DFT results

At the r2SCAN+rVV10 level, one NH3 molecule in sp²-bonded amorphous phase of BN (at one cell's bottleneck, in a ring of 9 B and 9 N atoms, centred 2.48 Å from the nearest atom of the undisturbed glass, closest contact H to N 1.96 Å, at the transition state) (remark: the glass is a bond-switching model; for the intact gas, which may also react with the glass; the barrier is only a lower bound for its path; one of the path's saddles is unconfirmed, so the barrier may be too low; a lower path may be missing) shows a net Bader charge on the molecule of 0.00 e, a longest intramolecular bond length of 1.019 Å, a maximum host-atom displacement of 0.29 Å and a glass strain energy of 0.33 eV.